Simulation summary

Q: What does r2SCAN+U give for CaMnP2O7 (P-1)?
A: The electron effective mass at 23° from the normal to the ac plane is 0.49 m0, the electron effective mass m_e* at 14° from a is 0.52 m0 and the m_e* at 28° from c is 0.57 m0.

Q: What does r2SCAN give for Cu2Zn8Ga (C2/m)?
A: The ε″ (interband, 3 eV) is 11 and the ε″ (interband, 5 eV) is 3.1.